First-principles data

Crystal & Space group & Case & Method & Remark & Result \\
\hline
Si(111) whose top-layer Si atoms each carry one F & - & etch step (*Si)3SiF + H(g) → (*Si)2SiHF + *Si• (H• breaking the Si-Si back bond), 1.15 nm² surface cell & HSE06-D3(BJ)//r²SCAN+rVV10 with a ωB97M-V cluster correction & not checked against measurements & adsorption energy before reaction (negative if bound) 0.01 eV \\
decomposition of *CCHC to *CHC and *C on O-modified Ru(0001) (O adatom coverage 3.9 nm⁻²) & - & surface cell area 1.02 nm² & optB88-vdW//rev-vdW-DF2 & the same calculation in rev-vdW-DF2 missed its lab check on clean surfaces' barriers; the barrier may be too high, as the path starts above the reactants' lowest state & forward activation barrier from the adsorbed reactant 1.36 eV; reverse reaction barrier with respect to separately adsorbed products 0.83 eV; transition-state destabilization relative to the clean surface, both energies referenced to the gas (positive = less stable) 1.00 eV \\
VSi2 & P6222 & F on the Si site (F_Si) & RPBE + defect scattering theory & not checked against measurements; only the initial slope, as a whole at.% may add far less; another form has nearly the same energy & Tr(Δρ0)/(3c) (c → 0) 62.2 μΩ cm per at.% \\
gaseous Ba(Me-amd)2 & - & Me-amd: N,N'-dimethylacetamidinato & PBE0-D3(BJ) & - & r_min(Ba–N), centre to ligand 2.630 Å; longest Ba-N bond length, centre to ligand 2.651 Å; IAO partial charge of the central Ba atom 1.86 e; Bader charge of the central Ba atom 1.63 e \\
bare Co(0001) & - & ordered monolayer of the alcohol C8H18O (R-OH → RO* + ½ H2, R = octyl), 5.44 molecules per nm², 2 per cell & r²SCAN+rVV10 on rev-vdW-DF2 geometries & this kind of calculation missed its lab check; such changes were mostly too negative & Φ_coated − Φ_uncoated -2.15 eV \\
isolated neutral Ar–Tc atom pair & - & lowest electronic state identified & scalar-relativistic r²SCAN & - & highest occupied molecular orbital energy at a separation of 0.25 Å -5.22 eV; highest occupied molecular orbital energy at a separation of 0.3 Å -4.95 eV; highest occupied molecular orbital energy at a separation of 0.35 Å -4.89 eV; highest occupied molecular orbital energy at a separation of 0.4 Å -4.21 eV; highest occupied molecular orbital energy at a separation of 0.45 Å -4.80 eV; highest occupied molecular orbital energy at a separation of 0.5 Å -5.44 eV \\
SiGe (space group F-43m) doped with In to 1.5×10²¹ cm⁻³ (6.25% substitution of Si) & - & ordered-alloy model without spin-orbit coupling, periodic arrangement of neutral dopant atoms, undoped bulk r2SCAN cell dimensions & TASK on r²SCAN geometries & the same calculation in HSE06 missed its lab check & hole optical mass from rigid-band filling of the pure host to the same carrier concentration 0.321 mₑ; unscreened ħω_p (undoped host, rigid bands, same hole concentration) 2.51 eV \\
amorphous InGaZnO4 (cooled at 270 K/ps) & - & Zn atom (with a share of the trapped electrons; neighbours O at 1.99, 2.12 and 2.15 Å; nearest metal Zn at 2.50 Å; 1.81 Å from the defect) at an O vacancy holding one H (charge -1; as H on metal; the missing O was bonded to 1 In, 1 Ga and 2 Zn; nearest metals Zn at 1.7 Å, Zn at 1.8 Å, Ga at 1.8 Å, In at 2.6 Å and Zn at 3.3 Å) & r²SCAN ΔSCF & not checked against measurements; a learned potential made the glass; it may ionize in a larger cell; metals trap two of the electrons, and in HSE06 such forms are almost never as stable as charge +1; without the cell's charged background, about 0.2 eV higher per unit of positive charge & ΔBE(Zn 2p) relative to the Zn mean in the defect-free film -0.12 eV \\
amorphous mixed oxide of indium, gallium and zinc in the atomic proportions 3:2:1 & - & O atom (bonded to 2 In, 1 Ga and 1 Zn; 3.96 Å from the defect) at interstitial H (charge -1; as H on metal; nearest metals In at 1.9 Å, In at 1.9 Å, Zn at 2.7 Å, In at 3.2 Å and In at 3.3 Å) & r2SCAN meta-GGA & such values missed their lab check; a learned potential made the glass; usually not the lowest form at this charge; the sign means little, as η is near 1 & ¹⁷O QCC (C_Q) 2.15 MHz; asymmetry parameter η of the electric field gradient tensor 0.90 \\
splitting of COOH* into CO* and OH* on the Al3Ti(110) surface with aluminum as the outermost layer & - & - & harmonic transition-state theory on RPBE//rev-vdW-DF2 & - & log10 of the forward rate coefficient in s⁻¹ at 200 °C 7.1; log10 of the forward rate coefficient in s⁻¹ at 300 °C 8.1; log10 of the forward rate coefficient in s⁻¹ at 400 °C 8.8; log10 of the reverse rate constant in s⁻¹ at 300 °C, per site at unit coverages -2.5 \\
amorphous Ga-Zn oxide (Ga:Zn = 1:2) & - & Zn atom (neighbours O at 1.92, 1.99 and 2.02 Å; H at 1.64 Å; nearest metal Zn at 2.90 Å; 1.64 Å from the defect) at interstitial H (charge -1; as H on metal; nearest metals Zn at 1.6 Å, Zn at 1.7 Å, Zn at 2.9 Å, Ga at 3.0 Å and Zn at 3.2 Å) & r2SCAN meta-GGA & not checked against measurements; a learned potential made the glass; usually not the lowest form at this charge; without the cell's charged background, about 0.2 eV higher per unit of positive charge; with the core hole its sign may differ & Zn 1s binding energy shift in the initial-state approximation, relative to the Zn mean in the pristine film 0.63 eV; initial-state Zn 1s core-level shift (CLS) from the same atom's binding energy in the pristine structure 0.48 eV \\
dissociation of adsorbed AlCl into adsorbed Al and Cl on Rh(211) & - & - & RPBE//rev-vdW-DF2 & this method puts whole depositions too far uphill & reaction energy with each species adsorbed separately 0.15 eV \\
amorphous HfSiO4 & - & reaction Hf-O + H2O → Hf-OH + H-O of one molecule with one Hf-O bond, at one 2.1 Å bond picked for a low transition state, with the attacked Hf bonded to 5 O, and the leaving O to 3 Hf at angles of 97° and 108° to the bond & PBE0-D3(BJ) on r²SCAN+rVV10 geometries & not checked against measurements; a learned potential made the glass; the search is unsure in glasses with a metal & pre-reactive complex energy relative to the separated reactants (free molecule and empty glass) -1.12 eV \\
P-decorated Σ5 (210)[001] symmetric tilt GB in face-centred cubic Cu & - & replacing Cu, 7.0 solute atoms per nm² & r2SCAN meta-GGA & the solute changed the boundary's structure & min. P-Cu interatomic distance, d_min 2.30 Å; Q_Bader of solute P -0.69 e; solute-induced expansion normal to the boundary (relative to the clean boundary) -0.04 Å \\
zinc-blende GaSb & F-43m & C on Ga's site, charge +1 & r2SCAN meta-GGA & - & distance between C and its 4 nearest Sb neighbours 2.32 Å; C–Sb stretching force constant for the 4 nearest Sb neighbors 3.9 eV/Å² \\
reaction Rh(CH3C(O)CHC(CH2)O)* → Rh* + CH3C(O)CHC(CH2)O* on Si-terminated MnP-type RhSi(011) (axes b < a < c) & - & - & r²SCAN+rVV10//rev-vdW-DF2 & this method puts whole depositions too far uphill & reaction energy with each species adsorbed separately 0.06 eV \\